Simulation summary

As measured, unstrained PbO (phase not stated) has a thermal conductivity of 2.77 W/(m K) (ceramic, 311 K, bulk density 7.98 g/cm3, not fully dense) and a thermal conductivity of 2.77 W/(m K) (ceramic, 310.9 K, bulk density 7.98 g/cm3). According to r2SCAN+rVV10, alpha-lead monoxide (-1.5% uniaxial strain along [001]) has a lowest optical phonon at the zone centre (negative if imaginary) of 86.82 cm⁻¹, a mean lattice thermal conductivity at 300 K of 7.987 W/(m K), a lattice thermal conductivity across the c axis at 300 K of 10.90 W/(m K), a lattice thermal conductivity along the c axis at 300 K of 2.162 W/(m K) and a mean lattice thermal conductivity at 300 K with a single isotope of each element of 7.997 W/(m K).

According to r2SCAN, Mn2CoAl (F-43m) (-1.5% biaxial strain in the (110) plane) (remark: doubtful: the run may have ended in a false, metastable or unconverged electronic or spin state) has a volume of 12.6 Å³ per atom.

According to r2SCAN, V2Pd8NiRu (C2/m) (+2.4% uniaxial strain along [010]) (remark: without LO-TO splitting) has a highest zone-center phonon of 240 cm⁻¹.

According to r2SCAN, Sr2MgAlIn2 (Cm) (+1.5% uniaxial strain along [010]) has a density of states within about 0.2 eV of the Fermi level of 0.384 states/eV per atom, an energy relative to the unstrained cell of 1.445 meV/atom and a uniaxial stress, positive in tension of 1.004 GPa.

At the WC level, Y2PtZn (P4/mmm) shows a density of states within about 0.2 eV of the Fermi level of 0.564 states/eV per atom and a mean Fermi velocity of 5.041 10⁵ m/s.

At the PET-OMat-S (machine-learned potential) level, SrLa2Ga3 (P4/mmm) shows a formation energy of -0.48 eV per atom.

According to HSE06, Pt10PdAu (C2/m) has a density of states within about 0.4 eV of the Fermi level of 0.971 states/eV per atom, a highest zone-centre vibration of the computed cell of 207.4 cm⁻¹ and an energy of mixing from Pt5Pd and Pt5Au in the Cmmm structure of 4.366 meV/atom.

According to r2SCAN, K2CaI3Br (Cm) (remark: doubtful) has an electron effective mass of 0.77 electron masses.

According to r2SCAN+D3(BJ), Ba2Sb2Se5 (P2_1/c) has a mean electronic relative permittivity of 8.002 and a long-wavelength refractive index (mean over directions) of 2.829.

According to HSE06, LaPdAuZn (R3m) (on the lattice of LaPdCuZn) (remark: without LO-TO splitting) has a highest zone-center phonon of 194 cm⁻¹.

At the HSE06 level, Sr2Ni3P4 (P-4m2) (on the lattice of Ca2Ni3P4) shows a computed band gap of 0.00 eV.

At the PET-OMat-S (machine-learned potential) level, Nb7Ge (Pm-3) shows a shear modulus (Hill average) of 55.78 GPa, a Young's modulus (Hill average) of 150.2 GPa, an elastic constant C11 of 265.3 GPa, an elastic constant C12 of 111.6 GPa, an elastic constant C44 of 44.91 GPa and a Poisson's ratio (Hill average) of 0.346.